First-principles data

r2SCAN+U predicts that Fe11Na2O17 in R-3m has a formation energy of -1.69 eV/atom.